Simulation summary

We ran DFT-PBEsol on AuCoIn2 (P3m1) and found that its mean atomic volume is 18.6 A^3/atom.

We ran MACE-MPA-0 (machine-learned potential) on AcAgSeO6 (P312) and found that its mean atomic volume is 14.6 A^3/atom.

When Co4CuSe8 (F-43m) (+1% biaxial strain in the (111) plane) is calculated with DFT-r2SCAN, the mean atomic volume is 18.7 A^3/atom.

We ran DFT-HSE06 on MgPb3TeS2Se (P1) (at 1.5 GPa) and found that its mean atomic volume is 26.5 A^3/atom.